DFT results

Task: estimate the r²SCAN result for a nanosheet of TiWTe<sub>3</sub>S (remark: doubtful: it includes the strain energy of another functional's geometry).
Answer: energy of mixing from W2Te3S and Ti2Te3S as such sheets 16.02 meV/atom